Mg$_{10}$ZnO$_{10}$(OH)F in R$\bar{3}$m, rhombohedral was studied in r²SCAN+rVV10, where its minimum splitting between the top two valence bands near the VBM equals 0.00 eV, its minimum eigenvalue of the hole effective-mass tensor equals 2.26 m_e, its abs(E$_v$↑ − E$_v$↓) equals 0.00 eV and its vertical energy spacing from the valence band edge to the next band below equals 0.00 eV. Within DFT-r2SCAN, Ni$_8$Ir$_{18}$Au(0 0 1) in Immm, orthorhombic (without spin polarization) is found to have a specific surface energy of 2.6 J m⁻². In$_{32}$Sb$_2$Te$_{15}$S$_{31}$ in Pmm2, orthorhombic was studied in HSEsol, where its average volume per atom equals 32 Å^3/atom. Within BEEF-vdW, CaTbTl$_2$ in P4/mmm, tetragonal (remark: 4f levels left out) is found to have a calculated band gap of 0.0 eV. Within DFT-r2SCAN, V$_4$Mo$_2$N$_7$ in P6$_3$mc, hexagonal is found to have a net spin moment of 0.0 Bohr magnetons per atom. MnAg$_3$In$_2$(0001) in P$\bar{3}$m1, trigonal was studied in DFT-r2SCAN, where its specific surface energy equals 0.8 J m⁻². Within DFT-HSE06, Lu$_4$Sc$_4$GaAl$_7$O$_{24}$ in P$\bar{1}$, triclinic is found to have an average volume per atom of 10 Å^3/atom. BaSb$_2$P in C2/m, monoclinic was studied in r²SCAN+rVV10, where its K$_0$ equals 36 GPa. TlLuF$_6$(11$\bar{2}$6) in R$\bar{3}$, rhombohedral was studied in DFT-r2SCAN, where its specific surface energy equals 0.6 J m⁻². LiTaWO$_6$(2$\bar{1}$$\bar{1}$3) in R3, rhombohedral was studied in DFT-r2SCAN, where its specific surface energy equals 1.0 J m⁻². Within DFT-r2SCAN, ScWRu$_2$ in Fm$\bar{3}$m, cubic is found to have a net spin moment of 0.0 Bohr magnetons per atom. Within r²SCAN+rVV10, thallium tungstate(0 1 0) in Fddd, orthorhombic is found to have an ionization potential (IP) of 6.4 eV. The (100) surface of SrTa2Se4 in Pbcm was studied in r²SCAN+rVV10 (remark: perhaps lowered by a distortion), where its specific surface energy equals 0.8 J m⁻². Experiment gives MgFe2O4 (spinel, Fd-3m) a saturation moment per atom of 0.157 μB (extrapolated to 0 K). magnesium ferrite in R$\bar{3}$m, rhombohedral was studied in r²SCAN+U, where its net spin moment equals 0.0 Bohr magnetons per atom. Within DFT-HSE06, SrLa$_2$Se$_4$ in I$\bar{4}$2d, tetragonal is found to have a calculated E$_g$ (direct) of 2.66 eV. Within DFT-r2SCAN, Ca2MoH6 in Fm-3m is found to have a net spin moment of 0.2 Bohr magnetons per atom.